Simulation summary

formula, case, theory, result
gaseous MoOF4, -, PBE0-D3(BJ), "dipole moment 0.14 D; energy of the highest occupied molecular orbital -11.95 eV; calculated HOMO/LUMO gap, ΔEH-L 6.98 eV; zero-point vibrational correction 34.2 kJ mol⁻¹; standard molar entropy at 298 K 335 J/(mol K); harmonic frequency of the strongest IR band 730 cm⁻¹"
gaseous GaPh3, -, PBE0-D3(BJ), "dipole moment 0.01 D; energy of the highest occupied molecular orbital -7.22 eV; calculated HOMO/LUMO gap, ΔEH-L 5.64 eV; zero-point vibrational correction 715.1 kJ mol⁻¹; standard molar entropy at 298 K 535 J/(mol K); harmonic frequency of the strongest IR band 1120 cm⁻¹"
gaseous Cr(PF3)2, name: bis(trifluorophosphine)chromium, ωB97M-V without VV10//ωB97X-D3(BJ), dipole moment 4.36 D
gaseous SnOCl2, name: dichlorooxotin, ωB97M-V without VV10//ωB97X-D3(BJ), dipole moment 2.57 D
gaseous Nb(CH3O)5, -, ωB97X-D3(BJ), dipole moment 1.19 D
gaseous Ni(SiH3)Cl, -, ωB97X-D3(BJ), dipole moment 3.02 D
gaseous YI3, -, PBE0-D3(BJ), "dipole moment 0.01 D; energy of the highest occupied molecular orbital -7.73 eV; calculated HOMO/LUMO gap, ΔEH-L 4.80 eV; zero-point vibrational correction 4.4 kJ mol⁻¹; standard molar entropy at 298 K 389 J/(mol K); harmonic frequency of the strongest IR band 245 cm⁻¹"
gaseous GeCl3SiH2Cl, -, ωB97X-D3(BJ), dipole moment 2.41 D